Computed values

Q: What does r2SCAN meta-GGA give for a Pb substitutional on Ag (Pb(Ag)) in CuAgAsO4 (space group I-4, tetragonal) (1 out of 4)?
A: The net spin moment of the cell is 3 μB and the largest spin moment on one atom is 0.560 μB.

Q: What does GGA-PBEsol give for Zn substituting for In (next to 3 P and 1 Sb) in In2Al4P3Sb3 (space group P3m1) (1 in 8) (remark: doubtful: the moment doesn't fit the electron count, so bands are partly filled on this k-mesh)?
A: The net spin moment of the cell is 0.555 μB and the largest spin moment on one atom is 0.067 μB.

Q: What does r²SCAN+rVV10 give for a neutral Cl vacancy defect (Vac(Cl)) in BiTlLi2Cl6 (space group R-3, rhombohedral) (30-atom supercell)?
A: The net spin moment of the cell is 1 μB and the largest spin moment on one atom is 0.368 μB.

Task: estimate the OFR2 result for a neutral Zn vacancy (site 1 of 5) in MgZn5S2Se4 (space group Cm) (24-atom cell) (remark: doubtful: the moment doesn't fit the electron count, so bands are partly filled on this k-mesh).
Answer: net spin moment of the cell 1.219 μB and largest spin moment on one atom 0.184 μB

Q: What does LAK give for a Br substitutional on O (Br(O)) (site 1 of 4) in beta-barium orthotitanate (1 out of 16)?
A: The net spin moment of the cell is 1 μB and the largest spin moment on one atom is 0.598 μB.

Q: What does rVV10 give for the neutral P self-interstitial (P(i)) in ZnP2O4H4 (space group Pmma, orthorhombic) (44-atom supercell)?
A: The net spin moment of the cell is 1 μB and the largest spin moment on one atom is 0.125 μB.

Task: estimate the rVV10 result for a Ti substitutional on Nb (Ti(Nb)) in VNbO5 (space group C2/m, monoclinic) (1 out of 6).
Answer: net spin moment of the cell 1 μB and largest spin moment on one atom 0.166 μB

Task: estimate the HISS result for Cd substituting for Mn (4-fold site) in CuMn5S8 (space group I-4m2) (1 in 10).
Answer: net spin moment of the cell 25 μB and largest spin moment on one atom 4.096 μB

Task: estimate the mTASK result for Hg substituting for Al in H6AlO4I (space group C2/c) (1 in 4).
Answer: net spin moment of the cell 0.998 μB and largest spin moment on one atom 0.207 μB

Q: What does SCAN+rVV10 give for a Fe substitutional on Si (Fe(Si)) in alpha-cristobalite silica (with 6.25% iron)?
A: The net spin moment of the cell is 4 μB and the largest spin moment on one atom is 3.235 μB.

Task: estimate the r2SCAN meta-GGA result for a Mn substitutional on Ir (Mn(Ir)) in Ga4IrRu2Sr (space group R-3m, rhombohedral) (1 out of 4) (remark: doubtful).
Answer: net spin moment of the cell 4.113 μB

Q: What does GGA-PBEsol give for Ni substituting for Cu in stannite Cu2ZnGeS4 (space group I-42m) (1 in 10)?
A: The net spin moment of the cell is 0.979 μB and the largest spin moment on one atom is 0.542 μB.